Calculated properties

With DFT (r2SCAN), we obtain for a chromium dopant on a magnesium site in spinel MgV₂O₄ (Fd-3m, cubic) (site fraction 1/4) (remark: not the ground state; doubtful: the cells may differ in a second way, such as a distortion that only some of them made, so their differences needn't come from the stated change) an average DOS within approximately ±0.4 eV of the Fermi level of 0.361 states/eV per atom. With DFT (PBEsol), we obtain for a neutral vacancy on the tin sublattice in Zr₆Sn₂O (P4/mnc, tetragonal) (pure-element reservoirs, 36-atom supercell) a ΔE_f of 4.04 eV.